Calculated properties

r2SCAN+rVV10 with HSE06 band edges gives the R-3c AlF3 (0001)/I4_122 CdAs2 (100) interface a ΔEv (AlF3 relative to CdAs2) of -7.05 eV and a ΔEc (AlF3 relative to CdAs2) of 2.79 eV.
HSE06 hybrid DFT predicts that the P-4m2 HgCdTe2 (001) [zincblende (100)]/F-43m AgI (100) interface (remark: not checked against measurements) has a ΔEv (HgCdTe2 relative to AgI) of 0.24 eV and a ΔEc (HgCdTe2 relative to AgI) of -1.58 eV.
r2SCAN+rVV10 with HSE06 band edges gives the Cmcm SnSe (010)/Fm-3m CrN (100) interface a ΔEv (SnSe relative to CrN) of 0.46 eV and a ΔEc (SnSe relative to CrN) of -0.67 eV.
r2SCAN+rVV10 with HSE06 band edges gives the I-42d CdSnAs2 (110)/F-43m ZrCoBi (110) interface a ΔEv (CdSnAs2 relative to ZrCoBi) of -0.05 eV and a ΔEc (CdSnAs2 relative to ZrCoBi) of -1.16 eV.